At the DFT-r2SCAN level, monoclinic CdO$_6$Pb$_2$U in P2$_1$/c shows a high-frequency dielectric constant ε$_∞$ of 5.64, an ionic contribution to the dielectric constant of 34.3, a n of 2.37, a birefringence magnitude of 0.088, a R (below E$_g$) of 0.166 and an α$_e$ of 22.3 Å³ per formula unit. According to DFT-r2SCAN, triclinic O$_6$SbTaTi in P$\bar{1}$ has a high-frequency dielectric constant ε$_∞$ of 5.65, an ionic contribution to the dielectric constant of 36.1, a n of 2.38, a birefringence magnitude of 0.140, a R (below E$_g$) of 0.166 and an α$_e$ of 16.0 Å³ per formula unit. According to DFT-HSE06, tetragonal AgBiF$_6$Pd in P4$_2$nm has a high-frequency dielectric constant ε$_∞$ of 2.90, a n of 1.70, a birefringence magnitude of 0.052, a R (below E$_g$) of 0.068 and an α$_e$ of 13.7 Å³ per formula unit. At the r2SCAN and r2SCAN+rVV10 level, tetragonal As$_4$Cd$_2$GeSi in I$\bar{4}$ shows a high-frequency dielectric constant ε$_∞$ of 12.6, an ionic contribution to the dielectric constant of 2.35, a n of 3.55, a birefringence magnitude of 0.045, a R (below E$_g$) of 0.314 and an α$_e$ of 36.9 Å³ per formula unit. According to r2SCAN+U and HSE06, low-temperature 2H-barium manganite has a high-frequency dielectric constant ε$_∞$ of 4.52, an ionic contribution to the dielectric constant of 18.8, a n of 2.13, a birefringence magnitude of 0.494, a R (below E$_g$) of 0.130 and an α$_e$ of 8.89 Å³ per formula unit. At the DFT-HSE06 level, orthorhombic rubidium pentasulfide in P2$_1$2$_1$2$_1$ shows a high-frequency dielectric constant ε$_∞$ of 3.71, a n of 1.93, a birefringence magnitude of 0.123, a R (below E$_g$) of 0.100 and an α$_e$ of 22.0 Å³ per formula unit. Measurements on PbZrO3 (Pbam) find an electronic permittivity of 4.8 and a refractive index of 2.2 (at 589 nm, greatest principal value). At the DFT-HSE06 level, PbZrO3 in Pnma shows a high-frequency dielectric constant ε$_∞$ of 5.53, a n of 2.35, a birefringence magnitude of 0.027, a R (below E$_g$) of 0.163 and an α$_e$ of 10.1 Å³ per formula unit. According to r2SCAN+U and HSE06, monoclinic Ba$_3$Mn$_2$O$_9$Ta in C2/m (remark: has imaginary modes) has a high-frequency dielectric constant ε$_∞$ of 7.22, a n of 2.69, a birefringence magnitude of 0.873, a R (below E$_g$) of 0.209, an α$_e$ of 31.1 Å³ per formula unit and a highest polar LO phonon frequency of 717 1/cm. According to DFT-HSE06, orthorhombic Ba$_5$OP$_2$S in Cmc2$_1$ has a high-frequency dielectric constant ε$_∞$ of 6.24, a n of 2.50, a birefringence magnitude of 0.065, a R (below E$_g$) of 0.183 and an α$_e$ of 42.7 Å³ per formula unit. At the r2SCAN and HSE06 level, trigonal potassium hexafluoroiridate(IV) in P$\bar{3}$m1 shows a high-frequency dielectric constant ε$_∞$ of 2.28, an ionic contribution to the dielectric constant of 3.92, a n of 1.51, a birefringence magnitude of 0.032, a R (below E$_g$) of 0.041 and an α$_e$ of 9.41 Å³ per formula unit. According to DFT-HSE06, rhombohedral CoFeLa$_2$O$_6$ in R$\bar{3}$ has a high-frequency dielectric constant ε$_∞$ of 5.73, a n of 2.39, a birefringence magnitude of 0.052, a R (below E$_g$) of 0.169 and an α$_e$ of 16.9 Å³ per formula unit. At the r2SCAN and r2SCAN+rVV10 level, SrZnCl4 in I41/a shows a high-frequency dielectric constant ε$_∞$ of 3.03, an ionic contribution to the dielectric constant of 4.95, a n of 1.74, a birefringence magnitude of 0.021, a R (below E$_g$) of 0.073 and an α$_e$ of 14.4 Å³ per formula unit. At the DFT-r2SCAN level, ilmenite-type ZnTiO3 in R-3 shows a high-frequency dielectric constant ε$_∞$ of 5.32, an ionic contribution to the dielectric constant of 19.1, a n of 2.31, a birefringence magnitude of 0.226, a R (below E$_g$) of 0.156 and an α$_e$ of 7.26 Å³ per formula unit. According to DFT-HSE06, β-cuprous aluminum tetrachloride has a high-frequency dielectric constant ε$_∞$ of 2.89, a n of 1.70, a birefringence magnitude of 0.031, a R (below E$_g$) of 0.067 and an α$_e$ of 13.0 Å³ per formula unit. According to DFT-HSE06, tetragonal AsCrO$_6$Sn in P4$_2$nm has a high-frequency dielectric constant ε$_∞$ of 4.30, a n of 2.07, a birefringence magnitude of 0.127, a R (below E$_g$) of 0.122 and an α$_e$ of 11.6 Å³ per formula unit. According to r2SCAN+U and HSE06, tetragonal CoO$_4$Zn$_2$ in P4$_1$22 has a high-frequency dielectric constant ε$_∞$ of 5.90, an ionic contribution to the dielectric constant of 6.29, a n of 2.43, a birefringence magnitude of 0.065, a R (below E$_g$) of 0.174 and an α$_e$ of 10.4 Å³ per formula unit. According to r2SCAN+U+rVV10 and HSE06, tetragonal Cl$_5$CoCs$_3$ in I4/mcm has a high-frequency dielectric constant ε$_∞$ of 2.62, an ionic contribution to the dielectric constant of 2.93, a n of 1.62, a birefringence magnitude of 0.005, a R (below E$_g$) of 0.056 and an α$_e$ of 25.0 Å³ per formula unit. Experimentally, CaHPO4 (monetite, P-1) has a refractive index of 1.614 (at 589 nm, single listed index). At the DFT-HSE06 level, triclinic dicalcium phosphate in P1 shows a high-frequency dielectric constant ε$_∞$ of 2.60, a n of 1.61, a birefringence magnitude of 0.037, a R (below E$_g$) of 0.055 and an α$_e$ of 6.43 Å³ per formula unit. According to DFT-HSE06, trigonal N$_3$Sc$_2$Y in P$\bar{3}$m1 has a high-frequency dielectric constant ε$_∞$ of 8.40, a n of 2.90, a birefringence magnitude of 0.014, a R (below E$_g$) of 0.237 and an α$_e$ of 12.7 Å³ per formula unit. At the r2SCAN and HSE06 level, KCu2H3Se2O10 in C2/m (remark: has imaginary modes) shows a high-frequency dielectric constant ε$_∞$ of 2.96, a n of 1.72, a birefringence magnitude of 0.072, a R (below E$_g$) of 0.070, an α$_e$ of 19.3 Å³ per formula unit and a highest polar LO phonon frequency of 3573 1/cm. According to r2SCAN and r2SCAN+rVV10, orthorhombic P$_2$Rb$_2$S$_6$ in Immm has a high-frequency dielectric constant ε$_∞$ of 3.85, an ionic contribution to the dielectric constant of 2.06, a n of 1.96, a birefringence magnitude of 0.225, a R (below E$_g$) of 0.106 and an α$_e$ of 31.0 Å³ per formula unit. At the PBEsol+U level, triclinic S$_8$V$_7$ in P$\bar{1}$ shows a high-frequency dielectric constant ε$_∞$ of 16.8, an ionic contribution to the dielectric constant of 3.55, a n of 4.10, a birefringence magnitude of 1.762, a R (below E$_g$) of 0.369 and an α$_e$ of 48.8 Å³ per formula unit. According to DFT-r2SCAN, monoclinic Ga$_2$GeMgO$_6$ in C2/c has a high-frequency dielectric constant ε$_∞$ of 3.28, an ionic contribution to the dielectric constant of 8.52, a n of 1.81, a birefringence magnitude of 0.016, a R (below E$_g$) of 0.083 and an α$_e$ of 12.1 Å³ per formula unit. According to DFT-r2SCAN, SrCaSn in Pnma has a high-frequency dielectric constant ε$_∞$ of 13.1, an ionic contribution to the dielectric constant of 9.88, a n of 3.62, a birefringence magnitude of 0.049, a R (below E$_g$) of 0.321 and an α$_e$ of 20.1 Å³ per formula unit. At the r2SCAN and r2SCAN+rVV10 level, Sb2SeS2 in Pnma (remark: has imaginary modes) shows a high-frequency dielectric constant ε$_∞$ of 19.2, a n of 4.38, a birefringence magnitude of 2.686, a R (below E$_g$) of 0.395, an α$_e$ of 28.8 Å³ per formula unit and a highest polar LO phonon frequency of 307 1/cm. At the r2SCAN and r2SCAN+rVV10 level, Ba3Bi2Te2S4 in R-3m shows a high-frequency dielectric constant ε$_∞$ of 8.63, an ionic contribution to the dielectric constant of 24.4, a n of 2.94, a birefringence magnitude of 0.602, a R (below E$_g$) of 0.242 and an α$_e$ of 60.9 Å³ per formula unit. According to r2SCAN+U+rVV10 and HSE06, monoclinic CrSiF$_6$·4H$_2$O in P2$_1$/c has a high-frequency dielectric constant ε$_∞$ of 2.07, an ionic contribution to the dielectric constant of 3.00, a n of 1.44, a birefringence magnitude of 0.045, a R (below E$_g$) of 0.032 and an α$_e$ of 11.1 Å³ per formula unit. At the DFT-HSE06 level, NiSm2BaO5 in No. 71 shows a high-frequency dielectric constant ε$_∞$ of 4.20, a n of 2.05, a birefringence magnitude of 0.041, a R (below E$_g$) of 0.118 and an α$_e$ of 16.0 Å³ per formula unit. According to DFT-HSE06, CoGe(BO3)2 in R-3 has a high-frequency dielectric constant ε$_∞$ of 3.43, a n of 1.85, a birefringence magnitude of 0.100, a R (below E$_g$) of 0.089 and an α$_e$ of 9.34 Å³ per formula unit. According to DFT-HSE06, MgHgSe2 in R3m has a high-frequency dielectric constant ε$_∞$ of 6.48, a n of 2.55, a birefringence magnitude of 0.115, a R (below E$_g$) of 0.190 and an α$_e$ of 17.0 Å³ per formula unit. According to r2SCAN and r2SCAN+rVV10, tetragonal As$_2$Ba$_4$Te in I4$_1$/amd (remark: has imaginary modes) has a high-frequency dielectric constant ε$_∞$ of 6.42, a n of 2.53, a birefringence magnitude of 0.129, a R (below E$_g$) of 0.188, an α$_e$ of 45.9 Å³ per formula unit and a highest polar LO phonon frequency of 181 1/cm. According to DFT-HSE06, triclinic MoO$_5$S in P$\bar{1}$ has a high-frequency dielectric constant ε$_∞$ of 5.11, a n of 2.26, a birefringence magnitude of 1.229, a R (below E$_g$) of 0.149 and an α$_e$ of 12.1 Å³ per formula unit.